{"compound": "Sn solute atom in the Σ7 (321)/[-111] symmetric tilt GB in face-centred cubic Rh", "system": "one solute per 0.81 nm² of GB, occupying the Rh site that is most compressed", "method": "r2SCAN meta-GGA", "remark": "this method missed its lab check", "segregation energy ΔE_seg from a bulk Rh substitutional site (negative if bound) [eV]": 0.14}
{"compound": "hydroxyl-covered (0001) face of alpha-Al2O3 bearing 15.3 bridged OH groups per square nanometre", "system": "Ta atom (bonded to 4 N, and to O of the surface) of intact adsorbed Ta(NtBu)(NMe2)3, 0.73 nm⁻² coverage", "method": "r2SCAN ΔSCF on r2SCAN+rVV10 geometries", "remark": "not checked against measurements; less sure for a transition metal in a compound", "core-level Ta 4f7/2 binding-energy shift (relative to Ta bonded to 4 N in gaseous Ta(NtBu)(NMe2)3) [eV]": -0.50, "initial-state part of the Ta 4f7/2 shift (relative to Ta bonded to 4 N in gaseous Ta(NtBu)(NMe2)3) [eV]": 0.36, "final-state (screening) part of the Ta 4f7/2 shift (relative to Ta bonded to 4 N in gaseous Ta(NtBu)(NMe2)3) [eV]": -0.86}
{"compound": "HfO2", "space_group": "Pca21", "system": "Ti on Hf's site next to interstitial O, charge -1, spin 1/2, about C1 symmetry, nucleus: O with 2 Hf at 2.02 to 2.10 Å and 1 Ti at 2.14 Å, 4.0 Å from the atom with the most spin", "method": "HSE06 hybrid DFT", "remark": "this charge is never the stable one; the electron may be partly the host's own", "isotropic hyperfine interaction with the oxygen-17 nucleus [MHz]": -5.95, "axial component of the ¹⁷O hyperfine tensor, (A∥ − A_iso)/2 [MHz]": -5.90, "e²qQ/h for ¹⁷O [MHz]": 2.56, "nuclear quadrupole coupling asymmetry η": 0.73, "Voronoi spin population of the atom [electrons]": 0.033, "s-orbital spin population in the atom's PAW sphere [electrons]": 0.001}
{"compound": "Sn on Si's site near the interface of SiO2 on the polar faces of 4H-SiC", "system": "1.2 Å into the amorphous SiO2 from interface 2, the C face, (000-1), of 4H-SiC against SiO2, at a site bonded to 1 C + 3 O", "method": "HISS", "remark": "one site in one model; shallow levels aren't counted; includes a wider rearrangement of the stack; its depth differs with its charge", "stable charge state in the p-type limit (EF at the top of the 4H-SiC valence band) [e]": 0.00, "q at EF = E_CBM (4H-SiC) [e]": -2}
{"compound": "the reaction Ru(C6H6)(chd)* → Ru(cyclo[CH2CHCHCHCHCH])(C6H6)* + H* on Al-terminated RuAl(100) precovered with 22.3 Ru per nm²", "system": "1.61 nm² cell, chd: 1,3-cyclohexadiene", "method": "optB88-vdW//rev-vdW-DF2", "remark": "the same calculation in rev-vdW-DF2 missed its lab check on clean surfaces' barriers; the surface itself rearranges; an adsorbate's ring lies on the surface, and has nearly left its metal; it may split as it lands; the barrier may be far too high, as the path may not begin at the reactant's lowest pose; the saddle has no imaginary mode on a rigid slab; the program warned about an electronic state; the search may have missed a lower arrangement of the layer; DFT didn't follow the whole path", "ETS − EIS, with the adsorbed reactant as initial state [eV]": 1.44}
{"compound": "SiO2", "space_group": "P41212", "system": "α-cristobalite structure, in tension along [110], other stresses relaxed", "method": "r2SCAN meta-GGA", "remark": "past the first instability in r2SCAN", "transverse strain ε_[001] under an applied tensile strain of 7.5% [%]": 1.7, "transverse strain ε_[001] under an applied tensile strain of 10% [%]": 2.5, "transverse strain ε_[001] under an applied tensile strain of 12.5% [%]": 3.3, "transverse strain ε_[001] under an applied tensile strain of 13.1% [%]": 3.5, "transverse strain ε_[001] under an applied tensile strain of 13.8% [%]": 3.7, "transverse strain ε_[001] under an applied tensile strain of 14.4% [%]": 3.6}
{"compound": "gaseous VCl3(NiPr2)⁺", "system": "singlet, cation of: trichloro(diisopropylamido)vanadium", "method": "ωB97X-D3(BJ)", "remark": "the ion is at best metastable", "max. bond angle Cl-V-N [°]": 110}
{"compound": "amorphous indium-zinc oxide (2:1 In:Zn)", "system": "In atom (bonded to 5 O; 3.69 Å from the defect) at interstitial H (charge -1; as a hydroxyl; nearest metals In at 2.4 Å, In at 2.6 Å, Zn at 2.7 Å, Zn at 2.7 Å and In at 2.8 Å)", "method": "r2SCAN meta-GGA", "remark": "such values missed their lab check, which had only other elements; a learned potential made the glass; it may ionize in a larger cell; metals trap two of the electrons, and in HSE06 such forms are almost never as stable as charge +1", "quadrupole coupling constant C_Q of ¹¹⁵In [MHz]": -156, "asymmetry parameter of the nuclear quadrupole interaction": 0.32}
{"compound": "rhombohedral perovskite AlLaO3", "system": "vacant aluminum site, net spin moment: 1 μB for charge -2, 0 μB for charge -3", "method": "r2SCAN meta-GGA", "remark": "one charge is never the lowest (negative U); from an extrapolated curve; such barriers missed their lab check, and real ones can be far lower", "classical barrier to hole trapping by the defect in charge state -3, from configuration-coordinate curves [eV]": 0.00, "Marcus activation energy for hole capture by the defect in charge state -3 [eV]": 0.00}
{"compound": "shorted metal-ferroelectric-metal structure of Pca2_1 Hf0.5Zr0.5O2(001) with Ta-terminated TaN(111) as top and bottom electrodes", "system": "film of 8 cation layers, ordered alloy, rock-salt TaN strained to the film lattice, abrupt monodomain model, polarization zero in cubic fluorite, O deficit of 1/2 per outermost cation at the top interface, polarization pointing away from the top interface", "method": "LDA on r2SCAN+rVV10 geometries", "remark": "the same calculation in HSE06 missed its lab check; an electrode reconstructed", "electron barrier Φe at the interface with negative bound polarization charge [eV]": 1.01, "Φn (P pointing toward the interface) [eV]": 1.54, "Φp (P pointing away from the interface) [eV]": 2.99, "hole barrier height for polarization directed toward the interface [eV]": 2.46}
{"compound": "gaseous ZnH(OMe)", "system": "name: hydrido(methoxo)zinc", "method": "binary-encounter-Bethe (BEB) theory on G0W0 levels//ωB97X-D3(BJ)", "remark": "not checked against measurements", "total electron ionization cross section at 10 eV [Å²]": 0.000957, "total electron ionization cross section at 12 eV [Å²]": 0.316, "total electron ionization cross section at 15 eV [Å²]": 1.08, "total electron ionization cross section at 20 eV [Å²]": 2.71, "total electron ionization cross section at 30 eV [Å²]": 5.18, "total electron ionization cross section at 50 eV [Å²]": 7.44}
{"compound": "amorphous In-Ga oxide (In:Ga = 1:1)", "system": "Ga atom (bonded to 5 O; to 4 O without the defect; 3.51 Å from the defect) at an O vacancy (charge 0; the missing O was bonded to 1 In and 2 Ga; nearest metals In at 1.3 Å, Ga at 1.6 Å, In at 3.5 Å, Ga at 3.5 Å and Ga at 3.5 Å)", "method": "r2SCAN meta-GGA", "remark": "such values missed their lab check; a learned potential made the glass; includes a lasting rearrangement of the glass", "gallium-71 quadrupolar coupling C_Q [MHz]": -19.9, "asymmetry parameter of the nuclear quadrupole interaction": 0.64}